DFT results

In monomer at a close-packed step on Ni(100) by RPBE -> energy at the step's foot relative to the terrace -0.308 eV
a single Ir adatom at a B step (with a triangular microfacet) of Pd(111) by r²SCAN+rVV10 (remark: the adatom is metastable, as it's lower once it enters or rearranges the surface; the slab's magnetism may be an artefact) -> energy at the step's foot relative to the terrace -1.296 eV
Au monomer at a close-packed step on Al(100) by DFT-PBEsol -> energy at the step's foot relative to the terrace -0.209 eV
Sn monomer at a close-packed step on Rh(100) by r²SCAN+rVV10 (remark: the program warned about an electronic state; the slab's magnetism may be an artefact) -> energy at the step's foot relative to the terrace -0.402 eV
lone Ir adatom at a square-microfaceted A step on Os(0001) by DFT-PBEsol -> energy at the step's foot relative to the terrace -1.570 eV
adsorbed Ag monomer at a type-B step (triangular microfacet) on Pt(111) by DFT-PBEsol -> energy at the step's foot relative to the terrace -0.565 eV
a single Ti adatom at a B step (with a triangular microfacet) of Ag(111) by DFT-PBEsol (remark: the adatom is metastable, as it's lower once it enters or rearranges the surface) -> energy at the step's foot relative to the terrace -0.858 eV